With DFT (LDA), we obtain for Ca2MgNBi in P4/mmm, no. 123 (remark: doubtful: the cell and its end members may not have kept one structure) an energy of mixing from Ca3NBi and Mg3NBi in the Pm-3m structure of -8.836 meV/atom. With DFT-PBEsol, we obtain for CaMg5N2Bi2 in I4/mmm, no. 139 (remark: doubtful: the cell and its end members may not have kept one structure) an energy of mixing from Ca3NBi and Mg3NBi in the Pm-3m structure of 3.611 meV/atom.